First-principles data

We ran transition-state theory on ωB97M-V//r2SCAN+rVV10 on HfCl4 adsorbed on a full inhibitor layer of phenylphosphonic acid (bound by PhPO3H2 + OH* → PC6H6O3* + H2O; 3.4 per nm²), less one molecule per cell, on a-SiO$_{2}$ with a surface OH coverage of 4.1 per nm² (1.45 nm² cell) (remark: not checked against measurements; one patch of a glass that a learned potential made; the slab has a lower form; with estimated vibrations) and found that its activation energy of non-dissociative desorption at 250 °C (Arrhenius) is 2.01 eV, its base-10 logarithm of the rate constant for desorption of the intact molecule in s⁻¹ at 150 °C is -5.9, its base-10 logarithm of the rate constant for desorption of the intact molecule in s⁻¹ at 250 °C is -1.3 and its base-10 logarithm of the rate constant for desorption of the intact molecule in s⁻¹ at 350 °C is 1.8.

We ran transition-state theory on r2SCAN+rVV10 on bis(ethylcyclopentadienyl)ruthenium adsorbed on a full inhibitor layer of CF3C2H4SH (bound by CF3C2H4SH → C3H4SF3* + ½ H2; 5.6 per nm²), less one molecule per cell, on clean TiN (100) facet (1.78 nm² cell) (remark: not checked against measurements; with estimated vibrations) and found that its activation energy of non-dissociative desorption at 250 °C (Arrhenius) is 0.60 eV, its log10(ν$_{des}$ / s⁻¹) for desorption of the intact molecule at 250 °C is 18.2, its base-10 logarithm of the rate constant for desorption of the intact molecule in s⁻¹ at 150 °C is 11.0 and its base-10 logarithm of the rate constant for desorption of the intact molecule in s⁻¹ at 250 °C is 12.4.

When tetrakis(dimethylamido)hafnium adsorbed on a full inhibitor layer of phenol (bound by phenol → C6H5O* + ½ H2; 2.7 per nm²), less one molecule per cell, on clean (110) facet of W (1.48 nm² cell) is calculated with transition-state theory on optB88-vdW//r2SCAN+rVV10 (remark: not checked against measurements; its electronic state is in doubt; with estimated vibrations), the activation energy of non-dissociative desorption at 250 °C (Arrhenius) is 1.03 eV, the base-10 logarithm of the rate constant for desorption of the intact molecule in s⁻¹ at 150 °C is 6.8, the base-10 logarithm of the rate constant for desorption of the intact molecule in s⁻¹ at 250 °C is 9.2 and the base-10 logarithm of the rate constant for desorption of the intact molecule in s⁻¹ at 350 °C is 10.7.

When bis(ethylcyclopentadienyl)ruthenium adsorbed on a full inhibitor layer of phenylphosphonic acid (bound by PhPO3H2 → PC6H6O3* + ½ H2; 1.9 per nm²) on clean (0001) facet of Ru (1.57 nm² cell) is calculated with transition-state theory on rev-vdW-DF2//r2SCAN+rVV10 (remark: not checked against measurements; with estimated vibrations), the activation energy of non-dissociative desorption at 250 °C (Arrhenius) is 0.92 eV, the base-10 logarithm of the rate constant for desorption of the intact molecule in s⁻¹ at 150 °C is 7.2, the base-10 logarithm of the rate constant for desorption of the intact molecule in s⁻¹ at 250 °C is 9.4 and the base-10 logarithm of the rate constant for desorption of the intact molecule in s⁻¹ at 350 °C is 10.8.

We ran transition-state theory on ωB97M-V//r2SCAN+rVV10 on SiCl4 adsorbed on amorphous HfO2 with 6.7 OH per nm² (1.19 nm² cell) (remark: not checked against measurements; one patch of a glass that a learned potential made) and found that its activation energy of non-dissociative desorption at 250 °C (Arrhenius) is 1.41 eV, its base-10 logarithm of the rate constant for desorption of the intact molecule in s⁻¹ at 150 °C is 1.4, its base-10 logarithm of the rate constant for desorption of the intact molecule in s⁻¹ at 250 °C is 4.6, its base-10 logarithm of the rate constant for desorption of the intact molecule in s⁻¹ at 350 °C is 6.8 and its base-10 logarithm of the rate constant for desorption of the intact molecule in s⁻¹ at 450 °C is 8.3.